Computed values

At the HSE06@PBE level, ordered Ge<sub>0.5</sub>Si<sub>0.5</sub>O<sub>2</sub> [No. 186] shows a calculated direct band gap of 6.301 eV.
According to HSE06@PBE, Ge4SSe3 [Pm] (-2% biaxial strain in the (001) plane) has a calculated direct band gap of 1.187 eV.